Computed values

α-alumina [R-3c, No. 167], complex formed by a C-for-Al substitution and a F-for-O substitution, charge +1, spin 1/2, about C1 symmetry, nucleus: O with 1 C at 1.39 Å and 3 Al at 1.97 to 2.16 Å, 1.39 Å from the atom with the most spin
functional: DD-PBE0 on HSE06 geometries
a$_{iso}$(¹⁷O): -16.0 MHz
electron–nuclear dipolar coupling constant T for ¹⁷O (A∥ = A$_{iso}$ + 2T): -14.0 MHz
eQV_zz/h at the ¹⁷O nucleus: -9.22 MHz
atomic spin population (Voronoi partitioning): 0.067 electrons

monoclinic hafnium oxide [P2$_1$/c, No. 14], Ir-for-Hf substitution, charge 0, spin 1/2, about C1 symmetry, nucleus: O with 1 Ir at 1.94 Å and 2 Hf at 2.06 to 2.16 Å, 1.94 Å from the atom with the most spin
functional: r²SCAN on HSE06 geometries
remark: in a test radical the isotropic part was over 25% off the all-electron value
a$_{iso}$(¹⁷O): -12.0 MHz
electron–nuclear dipolar coupling constant T for ¹⁷O (A∥ = A$_{iso}$ + 2T): -13.9 MHz